DFT results

HSE06 run on La2CoCuO6 (R-3, No. 148) (remark: doubtful: it includes the strain energy of another functional's geometry) finished: ΔHf = -2.27 eV atom⁻¹